First-principles data

PBEsol predicts that Li2SbAsO6 in R-3 (R-3 order with 100% unlike pairs) has a conduction-band effective mass of 0.46 m_e. r²SCAN+rVV10 predicts that hexagonal ordered W$_{0.5}$Mo$_{0.5}$Te$_{2}$ in P-6m2, hexagonal has a K$_{0}$ of 40 GPa. PBE gives cubic intermetallic Mo$_{6}$PtAl in Pm-3, cubic (remark: doubtful) a density of states within about 0.2 eV of the Fermi energy of 0.623 states/eV per atom. PBE gives SnGe in P63mc an atomic volume of 29.8 A^3/atom.